| Compound | System | Theory | Remark | tr(ε_∞)/3 |
|---|---|---|---|---|
| tetragonal P42/nmc HfO2 with Ba substituting 6.25% of the cation sites and charge-compensating vacancies on 3.12% of the O sites | epitaxial constraint: polar phase (001), biaxial strain +2%, orientation of lowest energy for this phase, 1 SQS, Hf30Ba2O62 | DFT (r2SCAN) | not checked against measurements; the tetragonal cell is distorted, and is tetragonal only on average | 4.58 |
| polar orthorhombic (Pca21) ZrO2 with Lu on 12.5% of the cation sites and Ta on 12.5% of the cation sites | stress-free, one quasi-random Zr24Lu4Ta4O64 cell | DFT-LDA | not checked against measurements | 5.50 |
| monoclinic (P21/c) HfO2 with Yb on 12.5% of the cation sites and compensating vacancies on 3.12% of the O sites | stress-free, one quasi-random Hf28Yb4O62 cell | DFT-LDA | not checked against measurements | 4.82 |
| tetragonal P42/nmc Hf0.5Zr0.5O2 with Ba substituting 6.25% of the cation sites and charge-compensating vacancies on 3.12% of the O sites | epitaxial constraint: polar phase (111), biaxial strain +2%, orientation of lowest energy for this phase, 1 SQS, Hf15Zr15Ba2O62 | DFT (r2SCAN) | not checked against measurements; the tetragonal cell is distorted, and is tetragonal only on average | 4.76 |